With PBEsol on HSE06 geometries, we obtain for interstitial H (charge +1; 2.7 Å into the Al0.25Ga0.75N from the interface at the Ga face (0001) of GaN; nearest its centre are H at 0.0 Å, N at 1.0 Å and Al at 2.0 Å) in a stack of pseudomorphic Al0.25Ga0.75N on GaN(0001) (remark: atoms' shifts narrowly missed their lab check; one small model of the interface; the alloy is an ordered stand-in) an initial-state N 1s binding-energy shift caused by the defect (one atom 1.0 Å from the defect's centre) of 0.84 eV, an initial-state Al 2p binding-energy shift caused by the defect (one atom 2.0 Å from the defect's centre) of 0.93 eV, an initial-state Ga 2p binding-energy shift caused by the defect (mean over 3 atoms 2.4 Å from the defect's centre) of 0.29 eV, an initial-state N 1s binding-energy shift caused by the defect (mean over 3 atoms 2.6 Å from the defect's centre) of 0.40 eV, an initial-state N 1s binding-energy shift caused by the defect (mean over 6 atoms 3.3 Å from the defect's centre) of 0.29 eV and an initial-state Ga 2p binding-energy shift caused by the defect (mean over 2 atoms 3.4 Å from the defect's centre) of 0.28 eV.

Calculations on an N vacancy (charge +1; 5.5 Å into the amorphous Si3N4 from the interface at the Ga face (0001) of GaN; nearest its centre are Si at 1.3 Å, Si at 1.8 Å and N at 2.5 Å) in a stack of Si₃N₄/GaN (polar faces) with PBEsol on HSE06 geometries (remark: atoms' shifts narrowly missed their lab check; one small model of the interface) yield an initial-state N 1s binding-energy shift caused by the defect (one atom 2.7 Å from the defect's centre) of 0.32 eV, an initial-state N 1s binding-energy shift caused by the defect (one atom 2.8 Å from the defect's centre, the lower in value of 2 sorts there) of 0.15 eV, an initial-state N 1s binding-energy shift caused by the defect (mean over 2 atoms 2.8 Å from the defect's centre, the higher in value of 2 sorts there) of 0.51 eV, an initial-state Si 2p binding-energy shift caused by the defect (one atom 2.9 Å from the defect's centre) of 0.70 eV, an initial-state N 1s binding-energy shift caused by the defect (mean over 2 atoms 3.0 Å from the defect's centre) of 0.24 eV and an initial-state N 1s binding-energy shift caused by the defect (one atom 3.2 Å from the defect's centre) of 0.42 eV.

With PBEsol on r2SCAN geometries, we obtain for an N vacancy (4.3 Å into the electrode from the electrode's outer plane; nearest its centre are Ti at 2.2 Å, Ti at 2.2 Å and Ti at 2.2 Å) in a stack of metal-insulator-metal stack (amorphous HfO₂, TiN(001) electrodes, O excess of 5.2 atoms/nm²) (remark: atoms' shifts narrowly missed their lab check; one small model of the interface; the stack has a lower, rebuilt form; includes a wider rearrangement of the stack) an initial-state N 1s binding-energy shift caused by the defect (mean over 3 atoms 3.0 Å from the defect's centre, the 4th highest in value of 6 sorts there) of 0.01 eV, an initial-state N 1s binding-energy shift caused by the defect (mean over 2 atoms 3.0 Å from the defect's centre, the 3rd highest in value of 6 sorts there) of 0.06 eV, an initial-state N 1s binding-energy shift caused by the defect (mean over 2 atoms 3.0 Å from the defect's centre, the 2nd highest in value of 6 sorts there) of 0.20 eV, an initial-state N 1s binding-energy shift caused by the defect (one atom 3.0 Å from the defect's centre, the highest in value of 6 sorts there) of 0.33 eV, an initial-state N 1s binding-energy shift caused by the defect (one atom 3.1 Å from the defect's centre) of -0.36 eV and an initial-state Ti 2p binding-energy shift caused by the defect (one atom 3.5 Å from the defect's centre) of 0.09 eV.

With PBEsol on HSE06 geometries, we obtain for an N dangling bond (backed by two Si) (charge -1; 3.2 Å into the amorphous Si3N4 from the interface at the metal face (0001) of Al0.25Ga0.75N; nearest its centre are N at 0.0 Å, Si at 1.7 Å and Si at 1.7 Å) in a stack of Si3N4 on the polar faces of Al0.25Ga0.75N (remark: atoms' shifts narrowly missed their lab check; one small model of the interface; the defect has rebonded away from its first site) an initial-state N 1s binding-energy shift caused by the defect (one atom 0.0 Å from the defect's centre) of -0.60 eV, an initial-state Si 2p binding-energy shift caused by the defect (mean over 2 atoms 1.7 Å from the defect's centre) of -0.42 eV, an initial-state Si 2p binding-energy shift caused by the defect (one atom 1.8 Å from the defect's centre) of -0.79 eV, an initial-state N 1s binding-energy shift caused by the defect (one atom 2.4 Å from the defect's centre) of -0.63 eV, an initial-state N 1s binding-energy shift caused by the defect (one atom 2.5 Å from the defect's centre) of -0.75 eV and an initial-state N 1s binding-energy shift caused by the defect (one atom 2.8 Å from the defect's centre) of -0.33 eV.

Calculations on an N dangling bond (backed by two Si) (charge -1; 5.1 Å into the amorphous Si3N4 from the interface; nearest its centre are N at 0.0 Å, Si at 1.6 Å and Si at 1.6 Å) in a stack of SiO₂/Si₃N₄ stack (structure 2) with PBEsol on HSE06 geometries (remark: atoms' shifts narrowly missed their lab check; one small model of the interface) yield an initial-state N 1s binding-energy shift caused by the defect (one atom 0.0 Å from the defect's centre) of -2.21 eV, an initial-state Si 2p binding-energy shift caused by the defect (one atom 1.6 Å from the defect's centre, the lower in value of 2 sorts there) of -1.20 eV, an initial-state Si 2p binding-energy shift caused by the defect (one atom 1.6 Å from the defect's centre, the higher in value of 2 sorts there) of -1.10 eV, an initial-state N 1s binding-energy shift caused by the defect (one atom 2.7 Å from the defect's centre, the 3rd highest in value of 3 sorts there) of -0.99 eV, an initial-state N 1s binding-energy shift caused by the defect (one atom 2.7 Å from the defect's centre, the 2nd highest in value of 3 sorts there) of -0.75 eV and an initial-state N 1s binding-energy shift caused by the defect (one atom 2.7 Å from the defect's centre, the highest in value of 3 sorts there) of -0.65 eV.

Calculations on interstitial H (charge +1; 1.5 Å into the amorphous Si3N4 from the interface; nearest its centre are H at 0.0 Å, N at 1.0 Å and Si at 2.3 Å) in a stack of Si₃N₄-covered Si(001) with PBEsol on HSE06 geometries (remark: atoms' shifts narrowly missed their lab check; one small model of the interface) yield an initial-state N 1s binding-energy shift caused by the defect (one atom 3.4 Å from the defect's centre) of 0.49 eV, an initial-state N 1s binding-energy shift caused by the defect (one atom 3.5 Å from the defect's centre) of 0.61 eV and an initial-state Si 2p binding-energy shift caused by the defect (one atom 3.5 Å from the defect's centre) of 0.29 eV.

Calculations on an N dangling bond (backed by three Ga) (charge 0; spin moment 1 μB; 1.0 Å into the GaN from the interface at the N face (000-1) of GaN; nearest its centre are N at 0.0 Å, Ga at 1.9 Å and Ga at 1.9 Å) in a stack of SiO₂/GaN (polar faces) with PBEsol on HSE06 geometries (remark: atoms' shifts narrowly missed their lab check; one small model of the interface) yield an initial-state N 1s binding-energy shift caused by the defect (one atom 0.0 Å from the defect's centre) of 0.47 eV, an initial-state Ga 2p binding-energy shift caused by the defect (mean over 2 atoms 1.9 Å from the defect's centre, the lower in value of 2 sorts there) of -0.07 eV, an initial-state Ga 2p binding-energy shift caused by the defect (one atom 1.9 Å from the defect's centre, the higher in value of 2 sorts there) of -0.01 eV, an initial-state N 1s binding-energy shift caused by the defect (one atom 2.9 Å from the defect's centre, the lower in value of 2 sorts there) of 0.01 eV, an initial-state N 1s binding-energy shift caused by the defect (one atom 2.9 Å from the defect's centre, the higher in value of 2 sorts there) of 0.07 eV and an initial-state Ga 2p binding-energy shift caused by the defect (one atom 2.9 Å from the defect's centre) of -0.01 eV.